Calculated properties

At the DFT (r2SCAN) level, Au$_4$IrZn$_5$ (P2/m) shows a formation energy from the elements of -0.23 eV atom⁻¹.
At the r2SCAN+U level, layered lithium iron dioxide shows a formation energy from the elements of -1.92 eV atom⁻¹. As measured, LiFeO2 (cubic, Fm-3m) has a formation enthalpy of -769 kJ/mol (298 K).